Calculated properties

[MACE-MPA-0+D3(BJ) (machine-learned potential)] monoclinic Bi3SbSe2Te4 (space group Pm, monoclinic): V/N = 31.6 Å³/atom
[AM05] W: total DOS at the Fermi energy = 0.427 states/eV per atom, average Fermi velocity = 8.083 10⁵ m/s
[PBEsol] Ga3AlP2As2 (space group P3m1): unit cell dimension a = 3.916 Å, c-axis lattice parameter = 12.90 Å
[HSEsol] 1T-SnSe2 (space group P-3m1), sheet, 5 layers: computed direct gap E_g,dir = 1.438 eV; vs measured: bulk SnSe2 (CdI2 type (C6), P-3m1): smallest direct gap = 1.62 eV (direct transition, optical absorption)
[AM05] (010)-oriented orthorhombic GePt2Si surface (space group Pmn21, orthorhombic), 11.6 Å film: WF = 4.75 eV
[PBE] (11-20)-oriented Bh CoPt surface (space group P-6m2, hexagonal), 5.4 Å film: density of states N(E) averaged over approximately E_F ± 0.2 eV = 1.393 states/eV per atom, spin polarization around the Fermi energy = -75.62 %, largest local magnetic moment (spin contribution) = 2.065 μB
[SevenNet-0 (machine-learned potential)] trigonal GaInSb2 (space group P3m1, trigonal): C44 = 12.40 GPa, Hill-averaged Poisson ratio = 0.343, empirically estimated Vickers hardness = 1.893 GPa, longitudinal sound velocity v_l (polycrystalline) = 3.135 km s⁻¹, polycrystalline shear wave velocity = 1.532 km s⁻¹, Debye temperature (elastic) = 159.3 K
[r2SCAN+D3(BJ)] SnPt2Se6 (space group P-3m1), Sb substituting for Se (site 2 of 3), 4.17% Sb: unit cell dimension a = 3.778 Å, c-axis lattice parameter = 16.36 Å, mean dopant-site bond length (CN = 3) = 2.861 Å, relative change in mean atomic volume = -1.268 %
[PBEsol] CuSn, (10-10) slab, about 7 Å thick, with Au for the outermost Sn: mean nearest-neighbor separation = 2.513 Å, thickness t measured between outermost atomic centres = 4.843 Å, nearest-neighbour distance from a substitution site to the rest of the slab = 2.525 Å
[LDA] (11-20)-oriented trigonal Ge2PbSi surface (space group P3m1, trigonal), 10.4 Å film: electron affinity χ = 4.61 eV
[PW91] rock-salt HfN (space group Fm-3m), (001) surface, 9.1 Å film (remark: doubtful: it includes the strain energy of another functional's geometry): E_surf = 1.53 J/m^2
[PBEsol] Al5GaN6 (space group P31m), C substituting for N (site 2 of 3), 5.56% C: net magnetic moment of the simulation cell (spin only) = 1 μB, largest local magnetic moment (spin contribution) = 0.538 μB
[PBE] (11-20)-oriented trigonal AgCuI2 surface (space group P3m1, trigonal), 8.6 Å film: ionization energy = 5.01 eV
[PET-OMAD-S (machine-learned potential)] (001)-oriented rock salt ClRb surface, 9.8 Å film: E_surf = 0.11 J/m^2
[r2SCAN] 2H-Ge (remark: doubtful: so small a gap may close between the k-points): computed band-gap energy = 0.05 eV
[PBEsol] (100)-oriented Pt2Mo-type Ni2V surface (space group Immm, orthorhombic), 7.5 Å film: WF = 4.52 eV
[r2SCAN] monoclinic Al3As3In2Sb2 (space group Cm, monoclinic), Te-on-Sb substitution (next to 1 Al and 3 In), 1 in 6: unit cell dimension a = 7.439 Å, cell parameter along the b axis = 4.281 Å, c-axis lattice parameter = 17.66 Å, mean dopant-site bond length (CN = 4) = 2.827 Å, relative change in mean atomic volume = 0.977 %
[PET-MAD-S 1.6 (machine-learned potential)] Re2AlB2 (space group Cmmm) (remark: without LO-TO splitting): highest-frequency Γ mode without LO–TO splitting = 777 cm⁻¹
[PBE+D4] (110)-oriented tetragonal SeTe surface (space group P4/mmm, tetragonal), 11.6 Å film: density of states N(E) averaged over approximately E_F ± 0.2 eV = 0.527 states/eV per atom
[LAK] (100)-oriented orthorhombic AlAs2Ga2Sb surface (space group Imm2, orthorhombic), 8.3 Å film: computed direct gap E_g,dir = 1.204 eV
[vdW-DF-cx] trigonal Pb2S2SnTe (space group P3m1, trigonal), Bi-on-S substitution (next to 6 Pb), 1 in 8 (remark: doubtful: it includes the strain energy of another functional's geometry): substitutional energy = 2.33 eV
[PW91] φ-AgIn2 (space group I4/mcm), (101) surface, 13.4 Å film (remark: doubtful: it includes the strain energy of another functional's geometry): E_surf = 0.44 J/m^2
[PBEsol] CsRbCu2O4 (space group Amm2), (010) surface, 12.7 Å film: mean nearest-neighbor separation = 2.065 Å, geometric slab thickness excluding atomic radii = 10.42 Å, minimum interatomic distance = 1.821 Å
[PBEsol] (100)-oriented monoclinic GeSiTi2 surface (space group C2/m, monoclinic), 4.3 Å film: WF = 3.73 eV
[rSCAN] monoclinic Ge2O8SiSn (space group C2, monoclinic), Sb-on-Ge substitution, 1 in 4: computed maximum gap around the Fermi energy = 1.718 eV, computed energy of the lowest unoccupied state relative to the highest occupied state = 0.617 eV
[PBEsol] Al3As2Sb (space group I-4m2), Zn substituting for Al (next to 4 As), 1 in 15: unit cell dimension a = 4.104 Å, c-axis lattice parameter = 17.71 Å, mean dopant-site bond length (CN = 4) = 2.465 Å, relative change in mean atomic volume = -0.338 %
[r2SCAN] tetragonal Ga2InP3 (space group I-4m2, tetragonal), Pb-on-In substitution, 1 in 5: net magnetic moment of the simulation cell (spin only) = 1 μB, largest local magnetic moment (spin contribution) = 0.101 μB
[PET-OMAD-S (machine-learned potential)] orthorhombic Si2TiZr (space group Pmc21, orthorhombic): V/N = 16.0 Å³/atom
[PBE] (11-20)-oriented hexagonal AsLi3 surface (space group P6/mmm, hexagonal), 6.8 Å film: E_surf = 0.55 J/m^2
[PBEsol] (001)-oriented orthorhombic C3Ta2V surface (space group Immm, orthorhombic), 9.2 Å film: density of states N(E) averaged over approximately E_F ± 0.2 eV = 0.560 states/eV per atom
[PBE] monoclinic Hf2N6VZr3 (space group C2, monoclinic), neutral vacant Zr site (site 1 of 3), 36-atom cell: density of states N(E) averaged over approximately E_F ± 0.4 eV = 0.295 states/eV per atom, spin polarization around the Fermi energy = 1.84 %, net magnetic moment of the simulation cell (spin only) = 3.385 μB, largest local magnetic moment (spin contribution) = 1.717 μB
[PET-OMat-S (machine-learned potential)] Mg2WB6 (space group P6/mmm), Cd substituting for Mg, 1 in 8: substitutional energy = 2.34 eV